crystal & symmetry & system & theory & remark & mean ε_trans [%] \\
\hline
1T-NiTe2 & P-3m1 & under uniaxial strain of -1% in the [0001] direction & PBE+D3(BJ) & - & 0.264 \\
Co3Ge2Se2 & R-3m & under uniaxial strain of +2.4% in the [0001] direction & DFT (PBEsol) & - & -0.629 \\
AlBN2 & P3m1 & under uniaxial strain of -1% in the [11-20] direction & DFT (PBEsol) & - & 0.248 \\
WMoS3Se & P3m1 & under uniaxial strain of -3% in the [1-100] direction & PBE+D3(BJ) & - & 0.541 \\
CuS & P4_2/mmc & under uniaxial strain of -1% in the [110] direction & DFT (PBE) & - & 0.467 \\
HfSnS4 & P-3m1 & -0.5% uniaxial strain along [11-20] & PBE+D3(BJ) & - & 0.105 \\
MoReS3Se & P3m1 & under uniaxial strain of -1.5% in the [1-100] direction & PBE+D3(BJ) & - & 0.337 \\
tetragonal InTe & - & under uniaxial strain of -1.5% in the [110] direction & DFT (PBE) & - & 0.280 \\
Ga2AlP2As & P3m1 & under uniaxial strain of +2% in the [1-100] direction & DFT (PBEsol) & - & -0.460 \\
MgSnAs2 & R3m & under uniaxial strain of -3% in the [0001] direction & DFT (PBE) & - & 0.621 \\
L11 NiCu & R-3m & -0.8% uniaxial strain along [1-100] & DFT (LDA) & doubtful & 0.250 \\
MgSnCSe & R3m & under uniaxial strain of -1.6% in the [11-20] direction & DFT (PBEsol) & - & 0.475 \\